Computed values

We ran WC on RuCu (P4/mmm) (on the lattice of RuIr) and found that its D(E) averaged from about 0.2 eV below to about 0.2 eV above E_F is 1.625 states/eV per atom, its average Fermi velocity is 3.167 10⁵ m/s and its max. atomic spin moment m_s is 0.000 μB.
When orthorhombic Mg₆ZrSn (Amm2, #38) is calculated with GAM, the average volume per atom is 22.0 Å^3/atom.